DFT results

Calculations on Cd5MgS5Se (P31m, trigonal) with PET-OMat-S (machine-learned potential) (remark: without LO-TO splitting) yield a highest-frequency Γ mode without LO–TO splitting of 313 cm⁻¹.